Calculations on V$_{Sn}^{×}$ in SnTe (stannous telluride) (No. 164) (supercell of 36 atoms) with DFT-HSE06 yield an electronic density of states near the Fermi level (within about 0.4 eV) of 0.198 states/eV per atom.

Calculations on V$_{O}^{×}$ in LaIrCoO$_{6}$ (No. 149) (supercell of 27 atoms) with DFT-HSE06 yield an electronic density of states near the Fermi level (within about 0.4 eV) of 0.040 states/eV per atom, a DOS spin polarization near E$_{F}$ of -84.58 %, a total spin moment m$_{s}$ of the cell of 7 Bohr magnetons and a largest local magnetic moment (spin contribution) of 1.329 Bohr magnetons.

Calculations on V$_{N}^{×}$ (site 3 of 8) in GaAl$_{4}$B$_{3}$N$_{8}$ (No. 8) (32-atom supercell, referenced to the pure elements) with DFT-r2SCAN yield a ΔE$_{f}$ of 5.1 eV.

With OFR2, we obtain for La$_{2}$Y$_{3}$Pt$_{2}$ (No. 2) an electronic density of states near the Fermi level (within about 0.4 eV) of 1.147 states/eV per atom.

Calculations on Zr$_{Ti}$ in TiRuAl$_{5}$ (No. 123) (sublattice concentration 1/4) with DFT-PBEsol yield an electronic density of states near the Fermi level (within about 0.4 eV) of 0.412 states/eV per atom.

Calculations on a two-dimensional crystal of ordered SnS$_{0.25}$Se$_{1.75}$ (No. 8) (2 ML) with HSE06+D3(BJ) (remark: doubtful) yield a VBM depth below vacuum of 6.5 eV.

Calculations on Sr$_{2}$PtAl(11$\bar{2}$0) (No. 160) (10.8 Å slab) with MS-B86bl yield an electronic density of states near the Fermi level (within about 0.2 eV) of 0.812 states/eV per atom.

Calculations on AgHS (Ama2) with DFT-PBEsol (remark: doubtful: it relaxed to a cell whose proportions differ from the given one's by over 8%) yield a mean atomic volume of 17 Å3/atom.

Calculations on CrB-type YGe(100) (No. 63) (4.2 Å slab) with optPBE-vdW (remark: doubtful: it includes the strain energy of another functional's geometry) yield a surface energy of 1.5 J/m^2.

With MACE-MPA-0 (machine-learned potential), we obtain for the (110) surface of Zr4CrZn3 (P4/mmm) (4.6 Å film) a surface energy of 1.5 J/m^2.

Calculations on Ag$_{4}$TeO$_{5}$ (No. 87) with DFT-PBEsol yield a mean atomic volume of 13 Å3/atom.

With LAK, we obtain for V$_{Ti}^{×}$ (site 2 of 2) in ordered Hf$_{0.2}$Ti$_{0.8}$C (No. 139) (50-atom supercell, referenced to the pure elements) (remark: doubtful: it includes the strain energy of another functional's geometry) a ΔE$_{f}$ of 9.1 eV.

With DFT-PBEsol, we obtain for HfTi$_{2}$Si$_{2}$(101) (No. 127) (10.5 Å slab) a vacuum work function of 3.8 eV.

Calculations on CaLa$_{2}$ZrO$_{6}$(10$\bar{1}$0) (No. 148) (3.4 Å slab) with DFT-HSE06 yield a ⟨d$_{NN}$⟩ of 2.074 angstrom, a distance between the top and bottom atomic planes of the slab of 2.835 angstrom and a separation of the closest pair of atoms of 1.941 angstrom.

Calculations on SrLa$_{4}$Se$_{5}$(110) (No. 139) (12.1 Å slab) with DFT-HSE06 (remark: doubtful: it includes the strain energy of another functional's geometry) yield a surface energy of 0.5 J/m^2.

Calculations on Fe$_{Cu}$ in Pt$_{7}$Cu (No. 225) (sublattice concentration 1/4) with DFT-r2SCAN (remark: doubtful) yield an electronic density of states near the Fermi level (within about 0.4 eV) of 1.069 states/eV per atom and a total spin moment m$_{s}$ of the cell of 6.265 Bohr magnetons.